Computed values

[HSE06+D3(BJ)] 1T-SiTe₂, +2.4% axial strain along [11̄00] at fixed cross-section (remark: doubtful: the k-mesh, or the interpolation on it, may be too coarse): density of states within about 0.2 eV of the Fermi level = 0.316 states/eV per atom
[HSE06+D3(BJ)] C₃₀H₃₂N₂O₂ (space group P1̄), under 2 GPa pressure (remark: doubtful: the cell isn't fully relaxed; without LO-TO splitting): highest zone-center phonon = 3242 cm⁻¹
[WC] Ca3Cd2Ge4 (space group C2/m): formation energy = -0.53 eV per atom
[mBEEF] CuIn₃Sb₃ (space group Fmm2) (remark: doubtful: it includes the strain energy of another functional's geometry): formation energy = 0.16 eV per atom
[DFT (PBEsol)] Ba₂SrCdTe₄ (space group Cmmm): volume = 37.6 Å³ per atom
[DFT (PBEsol)] Pd₄Se (space group P4̄2₁c): formation energy = -0.17 eV per atom
[DFT (r2SCAN)] FrCrS2 (space group R-3m): elastic Debye temperature = 283.9 K
[MN12-SX] Cd₂GeSe₄ (space group C2): theoretical band gap = 1.72 eV
[r2SCAN+SOC] Pt₅AlGe (space group P4/mmm): density of states within about 0.2 eV of the Fermi level = 0.449 states/eV per atom
[DFT (r2SCAN)] YbFCl (space group P4/nmm) (remark: doubtful: two programs disagree under PBEsol): volume = 15.7 Å³ per atom
[DFT (r2SCAN)] Pr₂ZrO₂ (space group I4/mmm) (remark: doubtful: it relaxed to a cell whose proportions differ from the given one's by over 8%): volume = 24.3 Å³ per atom
[revTPSS] MoSeTe (space group Pm): density of states within about 0.4 eV of the Fermi level = 0.320 states/eV per atom
[DFT (PBEsol)] BaAu4Sb2 (space group R-3m), on the lattice of SrAu4Sb2: density of states within about 0.2 eV of the Fermi level = 0.274 states/eV per atom
[optB88-vdW] Ti₂NbN₃ (space group Immm), biaxially strained by -3% in the (010) plane: volume = 9.6 Å³ per atom
[DFT (r2SCAN)] LaGeNbO6 (space group P-31c): bulk modulus = 152 GPa
[HSE12s] MoCuO₄ (space group Cmmm): largest spin moment on one atom = 0.806 μB